Relaxed structures from a DFT study of these cases:
- interstitial B in VC (Fm-3m)
- a neutral C vacancy in VC (Fm-3m)
- B trapped at a vacancy of C in VC (Fm-3m)
- a neutral V vacancy in VC (Fm-3m); reconstructed, with host C displaced off the lattice sites
- B trapped at a vacancy of V in VC (Fm-3m)
- B migration by the interstitial mechanism in VC (Fm-3m)

They can include metastable forms, forms that only their symmetry keeps from distorting, and reference structures, such as a clean host or a free molecule. Many lattices were held, and may come from another functional. Learned potentials proposed many of the starting structures, and made any amorphous part.

A supercell (1 B, 64 C and 64 V atoms), relaxed in r2SCAN:
129
Lattice="0 8.3036 8.3036 8.3036 0 8.3036 8.3036 8.3036 0" pbc="T T T"
C 2.14 2.016 2.14
V 2.085 4.152 2.085
C 4.164 4.197 2.063
V 4.146 6.213 2.083
C 6.222 6.232 2.076
V 8.291 6.214 2.078
V 6.241 8.311 2.083
C 8.26 8.289 2.061
V 8.299 10.374 2.083
B 3.117 1.042 3.118
C 4.088 2.012 4.088
V 4.145 4.157 4.144
V 2.083 6.214 4.146
V 8.299 8.311 4.146
C 10.444 8.369 4.092
V 6.244 10.37 4.142
C 6.222 4.146 4.154
C 2.064 4.197 4.164
V 8.303 4.153 4.153
C 4.156 6.224 4.155
V 6.229 6.227 4.152
C 8.309 6.233 4.153
V 4.158 8.296 4.158
C 6.23 8.3 4.155
C 8.257 10.391 4.163
V 10.213 10.543 4.315
C 6.222 2.078 6.222
V 8.303 2.077 6.229
C 4.154 4.146 6.221
V 6.23 4.155 6.23
C 8.303 4.154 6.229
V 10.375 4.152 6.228
C 2.076 6.232 6.222
V 4.153 6.227 6.229
C 6.229 6.227 6.229
V 8.308 6.233 6.221
C 10.378 6.233 6.222
V 12.455 6.217 6.237
V 2.083 8.311 6.242
C 4.155 8.3 6.23
V 6.229 8.299 6.228
C 8.308 8.302 6.222
V 10.388 8.313 6.228
V 4.142 10.37 6.244
C 6.221 10.379 6.221
V 8.293 10.378 6.237
V 12.448 10.373 6.233
V 6.227 12.455 6.227
C 8.293 12.464 6.236
V 10.377 12.465 6.237
C 12.468 8.291 6.272
C 10.367 10.392 6.273
V 8.291 0.003 8.29
V 6.229 2.076 8.303
C 8.309 2.077 8.309
V 8.308 4.146 8.308
C 10.378 4.146 8.308
V 4.153 4.153 8.303
C 6.23 4.154 8.303
V 12.454 4.162 8.293
V 2.078 6.214 8.29
C 4.153 6.233 8.309
V 6.222 6.233 8.308
C 8.303 6.228 8.303
V 10.382 6.223 8.3
C 12.454 6.233 8.309
V 14.526 6.228 8.304
C 2.061 8.289 8.259
V 4.146 8.31 8.3
C 6.222 8.302 8.308
V 8.3 8.306 8.3
C 10.375 8.299 8.301
V 12.45 8.31 8.289
C 14.526 8.304 8.308
V 2.083 10.374 8.299
C 4.163 10.391 8.257
V 6.238 10.378 8.293
C 8.309 10.378 8.309
V 10.386 10.374 8.289
C 12.459 10.383 8.3
C 6.237 12.464 8.293
V 8.303 12.45 8.303
C 10.38 12.45 8.308
C 8.294 14.522 8.294
V 4.315 10.543 10.213
V 10.218 16.445 10.218
C 8.309 4.146 10.378
V 6.229 4.152 10.374
C 6.222 6.233 10.378
V 8.3 6.224 10.382
C 10.375 6.226 10.375
V 6.227 8.313 10.388
C 8.302 8.299 10.375
V 10.376 8.299 10.375
C 12.45 8.309 10.385
C 4.091 8.369 10.444
C 6.273 10.392 10.367
V 8.289 10.374 10.386
C 10.385 10.374 10.385
V 12.462 10.385 10.372
C 14.534 10.383 10.375
V 6.238 12.465 10.376
C 8.308 12.45 10.38
V 10.386 12.469 10.387
C 12.459 12.458 10.375
C 10.365 14.487 10.364
V 12.449 14.528 10.386
V 8.289 8.31 12.45
C 10.385 8.309 12.45
V 6.233 10.373 12.449
C 12.449 10.373 12.449
V 12.445 12.472 12.445
V 10.386 14.528 12.45
V 8.293 4.162 12.454
V 6.238 6.217 12.454
C 8.309 6.233 12.454
C 6.273 8.291 12.468
C 8.3 10.383 12.459
V 10.372 10.385 12.461
C 14.525 12.449 12.455
C 10.376 12.458 12.459
C 12.467 14.485 12.467
V 12.619 16.441 12.618
V 8.303 6.228 14.526
C 8.308 8.304 14.526
C 10.376 10.383 14.533
C 12.455 12.449 14.524
C 14.54 14.521 14.54
V 14.542 16.604 14.541

A supercell (1 B, 63 C and 64 V atoms), relaxed in r2SCAN:
128
Lattice="0 8.3036 8.3036 8.3036 0 8.3036 8.3036 8.3036 0" pbc="T T T"
V -0.001 0 0
V 4.153 4.153 0
B 2.077 2.076 2.076
C 4.151 4.151 2.076
C 6.227 6.227 2.076
C 8.303 8.303 2.075
C 4.152 2.076 4.152
V -0.001 4.153 4.153
C 2.076 4.151 4.151
V 4.152 4.151 4.151
C 6.227 4.152 4.153
V 8.303 4.152 4.152
C 4.152 6.227 4.152
V 6.227 6.228 4.154
C 8.302 6.227 4.153
V 10.379 6.229 4.151
V 4.152 8.304 4.152
C 6.227 8.303 4.153
V 8.302 8.301 4.152
C 10.379 8.304 4.151
V 12.456 8.303 4.154
V 6.23 10.379 4.151
C 8.304 10.379 4.151
V 10.378 10.377 4.195
C 6.227 2.075 6.228
C 4.152 4.152 6.228
V 6.228 4.154 6.227
C 8.303 4.152 6.227
V 10.379 4.15 6.23
C 2.075 6.227 6.228
V 4.152 6.227 6.228
C 6.227 6.227 6.228
V 8.303 6.227 6.228
C 10.379 6.227 6.228
V 12.456 6.226 6.228
C 4.152 8.302 6.227
V 6.227 8.302 6.229
C 8.302 8.302 6.229
V 10.38 8.304 6.224
C 12.456 8.302 6.228
V 14.53 8.301 6.228
V 4.151 10.38 6.23
C 6.227 10.379 6.228
V 8.304 10.379 6.226
C 10.379 10.379 6.236
V 12.454 10.38 6.23
C 8.302 12.456 6.228
V 10.379 12.454 6.23
C 8.303 2.075 8.303
V 4.152 4.152 8.304
C 6.227 4.152 8.303
V 8.301 4.152 8.302
C 10.379 4.151 8.305
C 4.152 6.227 8.303
V 6.228 6.227 8.302
C 8.302 6.228 8.303
V 10.379 6.225 8.304
C 12.456 6.228 8.303
C 2.074 8.303 8.304
V 4.152 8.302 8.302
C 6.228 8.302 8.303
V 8.303 8.303 8.304
C 10.379 8.303 8.303
V 12.455 8.303 8.303
C 14.531 8.302 8.303
C 4.151 10.379 8.304
V 6.225 10.379 8.304
C 8.303 10.379 8.303
V 10.382 10.381 8.299
C 12.455 10.379 8.303
V 14.529 10.379 8.305
C 6.228 12.456 8.303
V 8.302 12.455 8.303
C 10.379 12.456 8.303
C 8.302 14.531 8.303
V 10.379 14.529 8.305
V 6.229 4.15 10.38
C 8.304 4.15 10.379
V 10.378 4.195 10.378
V 4.151 6.229 10.38
C 6.227 6.227 10.38
V 8.304 6.224 10.379
C 10.379 6.235 10.379
V 12.454 6.229 10.379
C 4.15 8.304 10.38
V 6.226 8.304 10.378
C 8.303 8.303 10.379
V 10.38 8.299 10.382
C 12.455 8.303 10.379
V 14.529 8.305 10.378
V 4.195 10.377 10.378
C 6.235 10.379 10.379
V 8.3 10.381 10.381
C 10.379 10.379 10.379
V 12.459 10.377 10.378
C 14.523 10.379 10.38
V 16.564 10.381 10.381
V 6.229 12.454 10.38
C 8.303 12.455 10.379
V 10.377 12.459 10.377
C 12.455 12.455 10.38
V 8.304 14.528 10.38
C 10.379 14.523 10.38
V 10.38 16.563 10.382
C 8.302 6.228 12.456
V 10.379 6.23 12.454
C 6.228 8.302 12.456
V 8.302 8.302 12.454
C 10.379 8.303 12.456
V 6.23 10.379 12.454
C 8.303 10.379 12.456
V 10.377 10.377 12.46
C 12.455 10.38 12.455
C 10.38 12.455 12.455
V 12.455 12.454 12.455
C 14.53 12.456 12.456
C 12.456 14.53 12.456
V 14.531 14.531 12.457
V 8.302 6.227 14.53
C 8.302 8.302 14.531
V 10.38 8.305 14.528
V 8.304 10.379 14.53
C 10.379 10.379 14.523
C 12.456 12.456 14.531
V 14.531 12.456 14.53
C 14.531 14.531 14.531
V 10.381 10.38 16.564
V 14.531 14.531 16.605

A supercell (1 B, 64 C and 63 V atoms), relaxed in r2SCAN:
128
Lattice="0 8.3036 8.3036 8.3036 0 8.3036 8.3036 8.3036 0" pbc="T T T"
V 2.029 2.03 0.013
V 4.115 4.116 0.018
V 6.141 6.141 0.012
B 7.724 7.725 0.582
C 8.273 8.274 1.955
C 2.067 2.067 2.065
C 4.144 4.144 2.082
C 6.2 6.201 2.103
V 2.077 2.078 4.124
V 4.159 4.16 4.14
V 6.233 6.234 4.139
V 8.311 8.312 4.119
C 10.371 8.304 4.14
C 8.303 10.372 4.14
C 4.148 2.071 4.154
V 6.218 2.061 4.175
C 2.071 4.149 4.154
C 6.221 4.144 4.159
V 8.289 4.123 4.183
V 2.061 6.218 4.175
C 4.144 6.221 4.158
C 8.304 6.221 4.161
V 10.365 6.221 4.169
V 4.123 8.289 4.183
C 6.22 8.304 4.16
V 12.435 8.289 4.176
V 6.221 10.366 4.169
V 8.289 12.435 4.176
C 6.237 2.07 6.234
C 4.149 4.15 6.231
V 6.222 4.157 6.238
C 8.305 4.155 6.233
C 2.069 6.237 6.234
V 4.156 6.222 6.238
C 6.225 6.226 6.232
V 8.295 6.248 6.196
C 10.38 6.229 6.225
C 4.154 8.306 6.233
V 6.247 8.295 6.197
C 8.306 8.306 6.212
V 10.363 8.309 6.243
C 12.465 8.304 6.235
C 6.228 10.381 6.225
V 8.308 10.363 6.243
C 10.382 10.382 6.226
V 12.452 10.377 6.229
C 8.303 12.465 6.235
V 10.376 12.452 6.229
V 6.278 2.109 8.284
C 8.302 2.103 8.303
C 6.229 4.155 8.302
V 8.323 4.205 8.283
C 10.373 4.155 8.301
C 4.155 6.229 8.302
V 6.207 6.207 8.33
C 8.303 6.245 8.303
V 10.409 6.249 8.281
C 12.445 6.22 8.302
V 2.108 6.277 8.284
C 2.104 8.303 8.304
V 4.205 8.323 8.283
C 6.244 8.303 8.303
V 8.285 8.286 8.321
C 10.393 8.306 8.3
V 12.486 8.319 8.291
C 14.653 8.277 8.331
C 4.154 10.374 8.301
V 6.248 10.409 8.281
C 8.305 10.394 8.3
V 10.368 10.369 8.325
C 12.464 10.372 8.303
C 6.22 12.445 8.302
V 12.432 12.432 8.321
V 8.319 12.486 8.291
C 10.371 12.465 8.303
C 8.277 14.653 8.332
V 8.298 2.111 10.325
V 2.111 8.3 10.325
V 6.235 4.143 10.369
C 8.303 4.155 10.377
V 10.367 4.158 10.385
V 4.143 6.236 10.369
C 6.227 6.228 10.381
V 8.309 6.204 10.4
C 10.374 6.225 10.38
V 12.436 6.231 10.378
C 4.154 8.304 10.377
V 6.204 8.31 10.399
C 8.304 8.304 10.361
V 10.41 8.292 10.358
C 12.443 8.305 10.385
V 4.158 10.367 10.385
C 6.225 10.375 10.38
V 8.291 10.41 10.358
C 10.379 10.38 10.379
V 12.464 10.368 10.382
C 14.532 10.381 10.377
V 6.231 12.436 10.378
C 8.304 12.444 10.386
V 10.367 12.465 10.382
C 12.454 12.455 10.38
C 10.38 14.532 10.377
V 14.443 8.33 10.461
V 8.329 14.444 10.461
V 6.241 6.242 12.431
V 8.318 8.319 12.403
V 10.386 10.387 12.426
V 12.467 12.468 12.436
C 8.304 6.23 12.452
C 6.229 8.304 12.452
C 10.372 8.305 12.451
C 8.305 10.373 12.451
C 12.451 10.38 12.458
C 10.38 12.451 12.458
C 14.529 12.455 12.456
C 12.454 14.529 12.456
V 8.3 6.28 14.5
V 6.278 8.3 14.501
C 8.302 8.301 14.503
C 10.374 10.374 14.534
V 12.451 10.385 14.526
V 10.384 12.452 14.526
C 12.451 12.451 14.53
V 14.526 12.465 14.54
V 12.464 14.526 14.541
C 14.532 14.532 14.533
V 10.334 8.313 14.574
V 8.313 10.335 14.575

A supercell (1 B, 64 C and 63 V atoms), relaxed in r2SCAN:
128
Lattice="0 8.3036 8.3036 8.3036 0 8.3036 8.3036 8.3036 0" pbc="T T T"
C 2.041 2.041 2.068
V 4.112 2.068 2.073
C 4.149 4.15 2.078
V 6.233 4.175 2.077
V 4.156 6.209 2.076
C 6.246 6.263 2.067
C 4.146 2.077 4.149
V 4.139 4.166 4.136
C 6.223 4.16 4.148
V 6.264 6.261 4.117
V 10.341 6.265 4.141
C 6.236 8.306 4.142
C 10.36 8.303 4.148
V 6.262 10.347 4.105
V 10.336 10.339 4.128
C 8.299 10.37 4.141
C 2.079 4.151 4.154
V 8.313 4.163 4.154
C 4.15 6.223 4.152
C 8.301 6.25 4.151
V 4.172 8.291 4.178
V 8.311 12.457 4.178
V 8.284 8.307 4.293
V 4.161 2.065 6.223
C 6.219 2.073 6.226
V 8.261 2.133 6.177
C 4.155 4.147 6.22
V 10.374 4.147 6.237
V 6.232 4.159 6.214
C 8.297 4.162 6.221
C 2.076 6.232 6.229
V 4.136 6.241 6.227
C 6.223 6.225 6.225
V 8.32 6.2 6.214
C 10.378 6.227 6.23
V 12.43 6.237 6.226
C 4.154 8.303 6.23
V 6.194 8.302 6.244
C 8.297 8.307 6.233
V 10.396 8.314 6.206
C 12.441 8.305 6.225
V 4.177 10.366 6.228
C 6.225 10.387 6.229
V 8.286 10.417 6.232
C 10.376 10.384 6.222
V 10.372 12.447 6.237
V 6.241 12.466 6.227
C 8.302 12.463 6.238
V 14.492 8.298 6.274
C 8.318 1.99 8.297
V 10.416 2.128 8.297
C 6.234 4.146 8.298
V 8.279 4.153 8.275
C 10.384 4.152 8.3
V 2.164 6.136 8.283
C 4.168 6.213 8.297
V 6.205 6.233 8.319
C 8.301 6.224 8.303
V 10.393 6.196 8.31
C 12.439 6.223 8.301
V 14.476 6.277 8.319
C 1.91 8.268 8.31
V 4.135 8.31 8.287
C 6.212 8.304 8.307
V 8.317 8.296 8.294
C 10.354 8.302 8.304
V 12.389 8.319 8.276
C 14.473 8.296 8.312
V 14.503 10.325 8.346
C 4.149 10.374 8.304
V 6.208 10.373 8.331
C 8.3 10.399 8.306
V 10.387 10.411 8.301
C 12.442 10.377 8.302
V 4.181 12.444 8.316
C 10.393 12.441 8.3
V 12.5 12.417 8.313
C 6.237 12.47 8.307
V 8.294 12.463 8.308
C 8.351 14.681 8.326
C 8.912 15.941 8.838
V 14.363 8.301 10.344
V 8.307 2.225 10.385
C 8.303 4.144 10.38
V 10.386 4.147 10.363
C 6.231 6.223 10.385
V 8.293 6.203 10.399
C 10.375 6.22 10.384
C 4.125 8.294 10.379
V 6.209 8.309 10.369
C 8.297 8.309 10.385
V 10.389 8.297 10.411
C 12.444 8.3 10.38
C 14.554 10.35 10.37
C 6.218 10.386 10.379
V 8.313 10.393 10.393
C 10.379 10.378 10.38
V 12.452 10.396 10.382
C 12.463 12.448 10.387
V 14.524 12.439 10.388
C 8.307 12.486 10.376
V 10.389 12.474 10.376
V 8.311 14.473 10.411
C 10.412 14.503 10.4
V 12.469 14.518 10.391
V 10.45 16.556 10.423
V 6.233 10.378 12.43
C 8.298 10.392 12.446
V 6.25 6.241 12.458
C 8.3 6.237 12.46
V 10.357 6.248 12.467
C 6.227 8.307 12.463
V 8.284 8.324 12.466
C 10.38 8.306 12.45
V 10.372 10.369 12.461
C 12.458 10.387 12.457
C 10.387 12.458 12.457
V 12.456 12.463 12.451
C 14.53 12.456 12.461
C 12.458 14.528 12.462
V 12.475 16.595 12.477
V 8.31 6.201 14.493
V 10.42 8.325 14.454
C 10.394 10.398 14.515
C 12.46 12.457 14.529
C 14.532 14.541 14.54
C 8.318 8.329 14.62
B 8.7 8.84 16.097

A supercell (1 B, 64 C and 63 V atoms), relaxed in r2SCAN:
128
Lattice="0 8.3036 8.3036 8.3036 0 8.3036 8.3036 8.3036 0" pbc="T T T"
B 7.92 7.866 0.435
C 8.301 8.29 1.987
C 2.067 2.042 2.051
V 2.07 4.129 2.067
C 4.147 4.145 2.078
C 6.212 6.217 2.086
V 8.318 10.395 2.111
V 10.383 8.304 2.233
C 6.215 4.157 4.148
C 10.381 8.304 4.149
V 6.237 10.368 4.144
C 4.15 2.081 4.151
V 4.13 4.149 4.163
C 2.076 4.151 4.152
V 2.074 6.235 4.179
C 4.147 6.226 4.158
V 6.211 6.234 4.152
C 8.299 6.228 4.155
V 4.159 8.303 4.162
C 6.223 8.302 4.155
V 8.27 8.289 4.152
C 8.299 10.377 4.151
V 10.367 10.39 4.154
V 8.261 2.162 6.145
C 6.221 2.074 6.229
V 2.067 4.162 6.219
C 4.15 4.152 6.223
V 6.222 4.156 6.232
C 8.297 4.168 6.211
C 6.223 6.226 6.226
V 8.324 6.208 6.213
C 10.383 6.229 6.224
V 12.448 6.245 6.244
C 4.148 8.305 6.249
V 6.213 8.305 6.207
C 8.302 8.303 6.228
V 10.399 8.299 6.199
C 12.453 8.3 6.234
V 14.477 8.301 6.208
C 6.228 10.382 6.224
V 8.303 10.404 6.207
C 10.379 10.38 6.225
V 12.467 10.358 6.248
V 6.23 12.452 6.236
C 8.298 12.455 6.229
V 8.323 14.49 6.209
C 2.065 6.253 6.261
V 4.109 6.269 6.265
V 4.143 10.338 6.264
C 8.329 1.931 8.247
V 10.394 2.141 8.268
C 6.236 4.149 8.3
C 10.376 4.123 8.295
V 4.182 4.151 8.299
V 8.3 4.152 8.291
C 4.144 6.235 8.306
V 6.23 6.197 8.308
C 8.306 6.214 8.302
V 10.381 6.207 8.303
C 12.452 6.22 8.306
V 4.286 8.302 8.305
C 6.231 8.301 8.306
V 8.296 8.303 8.299
C 10.379 8.299 8.31
V 12.456 8.287 8.318
C 14.619 8.286 8.32
C 4.147 10.359 8.303
V 6.219 10.399 8.31
C 8.301 10.379 8.302
V 10.397 10.402 8.3
C 12.452 10.373 8.306
V 14.481 10.402 8.313
V 4.161 12.448 8.297
C 6.222 12.452 8.304
V 8.274 12.45 8.324
C 10.379 12.457 8.303
V 10.384 14.375 8.302
V 6.218 14.516 8.3
C 8.299 14.618 8.315
V 4.111 6.263 10.342
V 4.123 10.343 10.342
V 6.24 4.148 10.362
C 8.306 4.143 10.367
C 6.231 6.222 10.384
V 8.325 6.211 10.395
C 10.376 6.22 10.386
V 12.432 6.236 10.374
C 4.144 8.302 10.373
V 6.234 8.304 10.405
C 8.305 8.304 10.394
V 10.384 8.301 10.402
C 12.451 8.301 10.387
V 14.523 8.309 10.39
C 6.223 10.38 10.381
V 8.305 10.396 10.399
C 10.383 10.382 10.377
V 12.46 10.36 10.364
C 14.533 10.378 10.376
V 6.222 12.453 10.372
C 8.3 12.452 10.38
V 10.376 12.466 10.391
C 12.462 12.455 10.383
V 8.352 14.508 10.402
C 10.379 14.555 10.357
V 8.313 4.153 12.444
V 6.226 10.376 12.446
C 8.299 10.396 12.44
V 8.312 12.473 12.432
C 10.39 12.46 12.449
V 10.389 14.519 12.445
V 6.232 6.243 12.453
C 8.306 6.239 12.463
V 4.181 8.302 12.458
C 6.234 8.306 12.459
V 8.304 8.325 12.455
C 10.375 8.312 12.484
V 10.382 10.392 12.466
C 12.46 10.384 12.454
V 12.456 12.463 12.451
C 14.53 12.457 12.451
C 12.462 14.526 12.454
V 10.394 8.327 14.466
C 10.386 10.398 14.514
V 10.387 12.455 14.519
C 12.461 12.456 14.526
C 14.533 14.533 14.53
C 8.329 8.358 14.671
C 8.716 8.878 16.029
